[r2SCAN+rVV10] Pca2_1 ZrO2:(Al,Sc) with 6.25% Al and 6.25% Sc on the cation sublattice and 3.12% charge-compensating V_O on the O sublattice, fully relaxed, single Zr28Al2Sc2O62 SQS (remark: a more distorted form of the stress-free polar phase is lower): ⟨Z*⟩ of Al = 3.24 e, ⟨Z*⟩ of Zr = 5.29 e, ⟨Z*⟩ of Sc = 4.03 e, ⟨Z*⟩ of O = -2.62 e
[r2SCAN+rVV10] wurtzite-type AlN with yttrium on 25% of the cation sites, segregated to every second (0001) plane, fully relaxed Al36Y12N48 supercell: mean Born effective charge of Al, ⊥ c = 2.61 e, mean BEC of Al along c = 2.67 e, mean Born effective charge of Y, ⊥ c = 3.28 e, mean BEC of Y along c = 3.11 e, mean Born effective charge of N, ⊥ c = -2.78 e, mean BEC of N along c = -2.78 e